First-principles data

Q: What does r²SCAN give for CaLa2Gd2MgSi2O12 [I41/acd] (remark: the magnetic order is undecided)?
A: The magnetic moment per atom is 0.70 μB per atom.

Task: estimate the r²SCAN result for NaSc5Ir4Ag2 [No. 123].
Answer: magnetic moment per atom 0.00 μB per atom